Formula & Space group & System & Functional & ν of the strongest IR band within 1800–2500 cm⁻¹ [cm-1] & Integrated intensity of the strongest infrared band in the 1800–2500 cm⁻¹ region [km/mol per formula unit] & Volume-normalized sum of IR mode intensities from 1800 to 2500 cm⁻¹ [km/mol per Å³] & IR intensity ratio I$_{max}$(1800–2500 cm⁻¹)/I$_{total}$(full spectrum) [%] & Maximum phonon frequency ω$_{max}$ at the Gamma point (no NAC) [cm-1] \\
\hline
Sr$_{2}$HfC$_{4}$N$_{8}$ & Pmna & window: 1800 2500 & DFT (PBEsol) & 2083 & 8333 & 87.47 & 31 & 2216 \\